Calculated properties

B2 LiHg by r2SCAN meta-GGA → mean Bader basin volume (Li) 3.6 Å³, mean Bader basin volume (Hg) 32.2 Å³
Sc₅RhIr₄ [P4/mmm], Mössbauer signal from 193Ir nuclei by r2SCAN meta-GGA → mean isomer shift against Ir metal 1.11 mm/s
C₁₄H₁₅BrN₂O [P1̄] by r2SCAN+rVV10 → electron density of states mass 6.3 m_e, effective density of conduction states at 300 K 4e+20 per cm³, distance to the next conduction band 0.07 eV, hole mass 22 m_e, hole density of states mass 13 m_e, effective density of valence states at 300 K 1.2e+21 per cm³
C9H10AgNO3 [P21] by r2SCAN + SOC → valence spin splitting 0.00 meV, conduction spin splitting 0.00 meV